Computed values

Formula  Space group  System  Theory  Remark  Defect relaxation volume (192-site supercell) [Å^3]  Minimum interatomic distance between the defect atom and Si [Å]  Bader charge on the P point-defect atom [e]
orthorhombic titanium disilicide  Fddd  one extra P atom, on the Si sublattice, displacing the host Si, axes ordered a < b < c  r2SCAN meta-GGA  a host atom left its site as it relaxed; probably only metastable against splitting into two defects  16.6  2.20  -1.45